First-principles data

At the derived from G0W0 from r2SCAN level, GeAs4Te7 (space group P-3m1) shows a calculated absolute difference between the G0W0 band gap and 0.95 eV of 0.65 eV.